Simulation summary

Calculations on NaAgAl<sub>2</sub>S<sub>2</sub>Te<sub>2</sub> (C2) with PET-OMAD-S (machine-learned potential) (remark: doubtful: the cell and its end members may not have kept one structure) yield an energy relative to the composition-weighted average of AgAlSTe and NaAlSTe in their I212121 forms of 3.804 meV per atom.